an intermediate of the gas-phase ligand exchange ScCp3 + AlCl3 → ScCp2Cl + AlCpCl2 (S = 0, new bonds formed and old bonds not yet broken) was studied in ωB97M-V//ωB97X-D3(BJ) (remark: not checked against measurements), where its enthalpy at 298 K relative to the separated reactants equals -155.9 kJ/mol.
Within r2SCAN with semicore states, an O atom (bonded to 3 Ga at 1.87 to 1.89 Å) in amorphous Ga-Zn-O with Ga:Zn = 1:2 (defect-free quenched configuration #3) (remark: such values missed their lab check; a learned potential made the glass) is found to have a quadrupole coupling C_Q of ¹⁷O of 6.17 MHz.
cubic rocksalt (B1) AlN with magnesium and tin substituting 8.33% and 8.33% of the cations, respectively (fully relaxed, single Al40Mg4Sn4N48 SQS) was studied in r2SCAN meta-GGA (remark: not checked against measurements), where its lattice constant a equals 4.118 Å.
Vacancy-mediated In diffusion in Al3Ni2 (space group P-3m1) (Al-site substitutional–vacancy pair, vacancy also on the Al site) was studied in RPBE on r2SCAN geometries (remark: not checked against measurements; an upper bound; activation energies built on it missed their lab check), where its migration barrier (within the (001) plane) equals 1.04 eV, its upper bound on the migration barrier (in all three dimensions) equals 1.44 eV and its top of the highest hop in which the guest moves (above the lowest guest-vacancy pair) equals 0.47 eV.
A surface Hf atom (bonded to 6 O, and to O of the adsorbate; 1.1 Å below the adsorbate-free surface's top heavy atom) beside intact adsorbed hexafluoroacetylacetone (enol) on clean (001)-oriented monoclinic HfO2 surface (surface coverage 0.95 nm⁻²) was studied in HSE06 ΔSCF on r2SCAN+rVV10 geometries (remark: its lab check passed, but had no case like this; the surface is metastable, as it has a lower form; its calibration, in a metal, may not carry over; at best metastable, as a reacted form is lower; a bond of the surface opens; less sure for a transition metal in a compound), where its core-level Hf 4f7/2 binding energy (from the vacuum level of the adsorbate-free surface, calibrated to one measured line) equals 22.26 eV.
Within HSE06 ΔSCF on r2SCAN+rVV10 geometries, a C atom (bonded to H and 2 C; one of 5 alike) of intact adsorbed aniline on amorphous Ta2O5 with 4.7 OH groups/nm² (surface coverage 0.79 nm⁻²) (remark: its lab check passed, but had no case like this; one small patch, and a learned potential made the glass; the surface is metastable, as it has a lower form) is found to have a core-level C 1s binding energy (from the vacuum level of the adsorbate-free surface, calibrated to one measured line) of 289.56 eV.
Within r2SCAN on r2SCAN+rVV10 geometries, a C atom (in a molecule with no bond to the surface; bonded to 3 H and C; one of 3 alike) of intact adsorbed (2,4-dimethylpentadienyl)(ethylcyclopentadienyl)ruthenium on NH2/NH-terminated β-Si3N4(0001) with 6.0 NH2 nm⁻² and 6.0 NH nm⁻² (surface coverage 0.67 nm⁻²) is found to have a Bader charge of C (ground state) of 0.07 e, a Bader charge of C (with the core hole, counting its charge) of -1.11 e, an adsorbate's gain of Bader electrons with the core hole (which overstates the charge transfer) of 0.05 and a range of the initial-state C 1s shifts over the like atoms (highest less lowest) of 0.26 eV.
Within ωB97M-V/SMD//B3LYP-D4, the second transition state in the aqueous cleavage of the Si-O bond of SiF3-OSi(OH)3 (a cluster model of SiO2) by water (helped by acetic acid) (3 further explicit waters, etchant at 1 mol/L, associative path; at this point: Si-O forms) is found to have a Si-O Wiberg bond order (bond to the leaving group) of 0.65, an intrinsic atomic orbital charge on the central Si of 2.00 e, an intrinsic atomic orbital charge on the leaving O of -1.02 e and a Si-O Wiberg bond order (forming bond) of 0.09.
Within r2SCAN+rVV10, the band of the O-H stretch of weakly hydrogen-bonded OH bonded to Ga (one mode per cell) at the reacting site after the step O-HfCl3* + H2O → O-HfCl2(OH)* + HCl (earlier: HfCl4 binds at O-H and loses Cl as HCl) on amorphous InGaZnO4 with 6.9 OH/nm² (computational cell 1.2 nm² in area) (remark: such values missed their lab check in r2SCAN+rVV10; one small patch, and a learned potential made the glass; other bonds also changed, which the equation doesn't show; the product may have lower forms) is found to have a harmonic wavenumber of 3697 cm-1 and a harmonic wavenumber with D in place of H of 2691 cm-1.
Within RPBE on r2SCAN+rVV10 geometries, a shorted capacitor of polar (Pca21) Hf0.5Zr0.5O2 (001) between TaN(110) electrodes (8 cation planes thick, ordered alloy, rock-salt TaN strained to fit the film, abrupt single-domain model, polarization counted from cubic fluorite) (remark: the same calculation in r2SCAN+rVV10 missed its lab check; includes any change in the interface's bonding) is found to have a change in the electron barrier on polarization switching (pointing away from the electrode minus toward it) of 0.72 eV.
An O atom (bonded to 3 In and 1 Ga; 3.65 Å from the defect) at interstitial H (charge +1; as a hydroxyl; nearest metals Zn at 2.2 Å, In at 2.4 Å, In at 2.6 Å, Ga at 2.6 Å and In at 2.9 Å) in amorphous In-Ga-Zn oxide (In:Ga:Zn = 3:1:1) was studied in HSE06 on r2SCAN geometries (remark: such values missed their lab check; a learned potential made the glass), where its quadrupole coupling C_Q of ¹⁷O equals -3.58 MHz.
An O atom (bonded to 2 In and 2 Zn; 2.43 Å from the defect) at an O vacancy holding two H (charge 0; as two H on metals; the missing O was bonded to 4 Zn; nearest metals Zn at 1.9 Å, Zn at 1.9 Å, Zn at 1.9 Å, Zn at 2.2 Å and Ga at 3.5 Å) in amorphous InGaZnO_x (In/Ga/Zn molar ratio 5/1/6) was studied in HSE06 on r2SCAN geometries (remark: such values missed their lab check; a learned potential made the glass), where its quadrupole coupling C_Q of ¹⁷O equals -4.14 MHz.